- F + Zn system (two neutral atoms in free space), lowest electronic state found, relative to the separated-atom limit: scalar-relativistic CCSD(T) (remark: not checked against measurements) interaction energy (1 Å apart) 35.73 eV, interaction energy (1.1 Å apart) 19.28 eV, interaction energy (1.2 Å apart) 9.388 eV, interaction energy (1.3 Å apart) 3.575 eV, interaction energy (1.4 Å apart) 0.253 eV, interaction energy (1.5 Å apart) -1.563 eV
- the gas-phase reaction AuCl(NH3) → AuCl + NH3: ωB97M(2)//PBE0-D3(BJ) (remark: this method missed its lab check) bond dissociation enthalpy at 298 K 195.1 kJ/mol
- the gas-phase reaction [Sr(NMe2)2]2 → 2 Sr(NMe2)2: a collision-limit estimate on PBE0-D3(BJ) (remark: not checked against measurements) log10 of an upper bound on the high-pressure rate constant in s⁻¹ (200 °C) -8.9, log10 of an upper bound on the high-pressure rate constant in s⁻¹ (300 °C) -4.1, log10 of an upper bound on the high-pressure rate constant in s⁻¹ (400 °C) -0.7
- clean (001) surface of C54-TiSi$_{2}$, reaction aniline → NHPh* + H* (by N-H scission, with further changes of bonds), 10 Pa gas pressure, 1.57 nm² cell: transition-state theory on optB88-vdW//r²SCAN+rVV10 (remark: r2SCAN+rVV10 missed its lab check on sticking probabilities; assumes that the H is carried off; includes a rearrangement of the surface; other bonds change too; the slab has a lower form) log10 of the net rate per site in s⁻¹, ignoring competing reactions (150 °C) 2.7, log10 of the net rate per site in s⁻¹, ignoring competing reactions (250 °C) 4.2, log10 of the net rate per site in s⁻¹, ignoring competing reactions (350 °C) 4.3, log10 of the net rate per site in s⁻¹, ignoring competing reactions (450 °C) 4.1
- H/Si(100)-(2×1) (1 ML, one H per dimer atom), surface Si atom (bonded to 3 Si, and to Si of the adsorbate; level with the adsorbate-free surface's top heavy atom) beside the adsorbed product of the step Si-H* + SiH3(NiPr2) → Si-SiH3* + HNiPr2, at a coverage of 0.85/nm²: PBEsol ΔSCF on r²SCAN+rVV10 geometries (remark: its lab check passed, but had no case like this; the product may have lower forms) core-level Si 2p3/2 binding energy (from the vacuum level of the adsorbate-free surface, calibrated to one measured line) 104.09 eV, core-level Si 2p3/2 binding-energy shift (relative to the substrate's own line) 0.10 eV
- solid Sn(C7H5O2)(Me)3 (C7H5O2 has SMILES O=c1cccccc1[O-]), molecular crystal in the P21/c structure, primitive cell of 4 formula units: rev-vdW-DF2 density 1.760 g/cm³, lattice constant along the unique axis 8.551 Å
- gas-phase dissociative ionization e⁻ + GeEt3 → GeEt2 + C2H5⁺ + 2 e⁻: r²SCAN-D4//ωB97X-D3(BJ) (remark: not checked against measurements) thermochemical threshold energy at 0 K 10.19 eV
- O vacancy in amorphous In–Ga–Zn–O with a cation ratio In:Ga:Zn of 1:1:4, 156-atom supercell, sample 6: HSE06 (remark: a learned potential made the glass; not checked against measurements; the RPA puts such levels lower in energy) transition level below conduction band (+2/0, between each charge's most stable site) -0.32 eV
- bare bixbyite-type Y$_{2}$O$_{3}$(111), reaction Y* + 3 HCl(g) + pyridine(g) → Y vacancy holding 3 H + YCl3(py)(g) (py = pyridine) at a top Y atom (originally bonded to 5 O), 1.94 nm² supercell: ωB97M-V//r²SCAN+rVV10 (remark: not checked against measurements) overall reaction energy per atom removed -1.73 eV
- ZrO$_{2}$ in the tetragonal P42/nmc phase with 9.38% yttrium and 9.38% vanadium substitution on the cation sublattice, zero stress, one Zr$_{26}$Y$_{3}$V$_{3}$O$_{64}$ special quasirandom structure (SQS): r2SCAN (remark: not checked against measurements) shortest edge of the pseudocubic cell 5.107 Å, middle edge of the pseudocubic cell 5.131 Å, longest edge of the pseudocubic cell 5.225 Å
- Mo-substituted ZnO (P63mc, Zn-site dopant fraction 2.78%, dopant concentration 1.2×10²¹ cm⁻³), periodic array of neutral dopants, at the undoped r2SCAN lattice, a competing form, site symmetry 3m: r2SCAN (remark: not checked against measurements) energy relative to the preferred form with site symmetry 3m 0.80 eV, mean nearest-neighbor distance of Mo 1.985 Å, shortest nearest-neighbor distance of Mo 1.955 Å, longest nearest-neighbor distance of Mo 2.073 Å, displacement of Mo from the lattice site 0.31 Å
- gamma′-Ni3Al in Pm-3m: optB88-vdW//rev-vdW-DF2 harmonic enthalpy of formation at 298 K -0.437 eV/atom
- amorphous mixed oxide of indium, gallium and zinc in the atomic proportions 1:1:2, O atom (bonded to 1 In, 1 Ga and 1 Zn; 2.99 Å from the defect) at an O vacancy (charge +2; the missing O was bonded to 1 In and 2 Ga; nearest metals In at 2.2 Å, Ga at 3.0 Å, Ga at 3.0 Å, Zn at 3.1 Å and Ga at 3.4 Å): r2SCAN (remark: not checked against measurements; a learned potential made the glass; without the cell's charged background, about 0.2 eV higher per unit of positive charge; with the core hole its sign may differ) initial-state O 1s binding-energy shift (relative to its element's mean in the defect-free film) 0.17 eV, initial-state O 1s binding-energy shift (relative to the same atom without the defect) 0.26 eV
- SiFN(CH$_{3}$)$_{2}$ adsorbed on Si-terminated PtSi(011) (axes b < a < c): rev-vdW-DF2 (remark: this method missed its lab check) formation energy (against CH4(g), NH3(g), SiH4(g), HF(g) and H2(g)) -1.08 eV
- alpha-quartz SiO$_{2}$ in P3$_{2}$21, substitutional germanium on the silicon site paired with hydrogen in an interstitial position, charge 0, spin 1/2, about C1 symmetry, nucleus: O with 1 Si at 1.60 Å and 1 Ge at 1.74 Å, 1.74 Å from the atom with the most spin: PBEsol on HSE06 geometries (remark: this charge is never the stable one) isotropic ¹⁷O hyperfine coupling a -84.5 MHz, axial ¹⁷O hyperfine coupling b (A∥ = a + 2b) -15.6 MHz, quadrupole coupling eQVzz/h of ¹⁷O -6.27 MHz, net spin on the atom (in its Voronoi cell) 0.098 electrons
- wurtzite GaN in P6$_{3}$mc, substitutional mercury on the gallium site, μ$_{tot}$(q = 0) = 1 μB, μ$_{tot}$(q = -1) = 0 μB: HSE06 transition level above valence band (0/-1) 0.70 eV, transition level below conduction band (0/-1) 2.51 eV [expt.: GaN (P63mc): defect level above the valence band = 0.4 eV (for Hg, acceptor, approximate, from broad PL band assuming conduction band to acceptor recombination, photoluminescence); GaN (wurtzite, P63mc): defect level above the valence band = 0.41 eV (for Hg, acceptor, Ga site, first of two levels)]
- W_In-H complex near the amorphous Al$_{2}$O$_{3}$/bixbyite In$_{2}$O$_{3}$(001) interface, 0.9 Å from interface 1, on the bixbyite In$_{2}$O$_{3}$ side: HSE06 (remark: one site in one model; this method missed its lab check) isotropic W-183 hyperfine coupling of the atom with the most spin (charge state +1) -125.8 MHz
- amorphous mixed oxide of indium, gallium and zinc in the atomic proportions 10:1:1, O atom (bonded to 3 In at 2.09 to 2.30 Å), pristine structure from quench run 4: LAK on r²SCAN geometries (remark: such values missed their lab check; a learned potential made the glass) quadrupole coupling C_Q of ¹⁷O 4.71 MHz
- a single In adatom on Co(0001): transition-state theory on RPBE (remark: the same calculation in r2SCAN+rVV10 missed its lab check on barriers; only a scale, as the barrier is under 3 kT) rate per path of hopping in the easiest direction (25 °C) 2.4e+11 s⁻¹, rate per path of hopping in the easiest direction (100 °C) 3e+11 s⁻¹, rate per path of hopping in the easiest direction (250 °C) 3.7e+11 s⁻¹, rate per path of hopping in the easiest direction (400 °C) 4.2e+11 s⁻¹
- H$_{2}$ adsorbed on a freestanding MoS$_{2}$ monolayer with one S vacancy per 16 top-layer S sites, coverage 0.72 per nm², reacted: split into 2 × H (on Mo), 1 H-H bond opened: r²SCAN+rVV10 (remark: not checked against measurements; other products may be lower) reactive adsorption energy from the gas (negative if exothermic) -0.27 eV
- amorphous InGaZnO4 of low density (4.75 g/cm³), O atom (bonded to 1 In, 1 Ga and 1 Zn; 3.56 Å from the defect) at interstitial H (charge -1; as H on metal; nearest metals Ga at 1.6 Å, In at 2.6 Å, Zn at 2.7 Å, In at 3.4 Å and Ga at 3.6 Å): LAK on r²SCAN geometries (remark: such values missed their lab check; a learned potential made the glass; usually not the lowest form at this charge) quadrupole coupling C_Q of ¹⁷O 5.64 MHz
- gas-phase reaction TeH(NEt2) → TeH + NEt2: a collision-limit estimate on CCSD(T)//PBE0-D3(BJ) (remark: not checked against measurements; spin-orbit coupling is treated only roughly) log10 of an upper bound on the high-pressure rate constant in s⁻¹ (200 °C) -0.7, log10 of an upper bound on the high-pressure rate constant in s⁻¹ (300 °C) 2.5, log10 of an upper bound on the high-pressure rate constant in s⁻¹ (400 °C) 4.7
- zinc-blende GeSi, substitutional calcium on the germanium site: r2SCAN unpaired electrons (charge 0) 0.0, unpaired electrons (charge -1) 1, unpaired electrons (charge -2) 0.0, local moment on the Ca atom (charge -1, in its PAW sphere) 0.04 μB
- cyclo[CH$_{2}$CH$_{2}$CH$_{2}$CH$_{2}$CH$_{2}$CH$_{2}$CHCH] ring on Al-terminated CuAl$_{2}$(001) (θ phase): optB88-vdW//rev-vdW-DF2 (remark: the same calculation in rev-vdW-DF2 missed its lab check on binding energies) harmonic free energy of adsorption at 10 Pa (200 °C) 0.08 eV, harmonic free energy of adsorption at 10 Pa (300 °C) 0.37 eV, harmonic free energy of adsorption at 10 Pa (400 °C) 0.65 eV